chlorine-on-oxygen substitutional defect in amorphous indium-gallium-zinc oxide (In:Ga:Zn molar ratio of 3:1:1), site: O, original coordination: 4 In (2.10, 2.18, 2.23, 2.40 Å); hybrid DFT (HSE06) (remark: a learned potential made the glass; not checked against measurements; one site in one model; includes a lasting rearrangement of the glass); Fermi level, counted upwards from the conduction band minimum, at which the ion takes two electrons and parts into a neutral O vacancy and a distant ion (charge +1): 1.42 eV
(010) facet of YF₃, ligand transfer F* + Si(CH3)4 → CH3* + SiF(CH3)3, which hands CH3 to a top Y atom (originally bonded to 8 F), surface area of 1.66 nm² per cell; r2SCAN+rVV10; length of the C–Y bond formed in the reaction, in the product geometry: 2.58 angstrom
titanium diboride [P6/mmm], vacancy-mediated tantalum diffusion, substitutional on the Ti site, paired with a Ti vacancy, chemical potentials limited by the elemental phases or spontaneous vacancy formation, competing compounds neglected; RPBE on r2SCAN geometries (remark: the same calculation in r2SCAN missed its lab check; may not be converged with the cell's size; diffusion in real samples may be far faster); Ti-rich activation energy for diffusion via equilibrium vacancies: 11.99 eV; B-rich activation energy for diffusion via equilibrium vacancies: 8.88 eV
zircon-type hafnium orthosilicate, lanthanum-hydrogen pair (La_Hf–Hᵢ), charge 0, atom: O with 1 H at 1.00 Å, 1 Si at 1.70 Å, 1 Hf at 2.35 Å and 1 La at 2.58 Å, 1.0 Å from the defect; HSE06 ΔSCF on r2SCAN geometries (remark: such values missed their lab check); O 1s core-electron binding energy shift (ΔCEBE) relative to the pristine lattice: 2.35 eV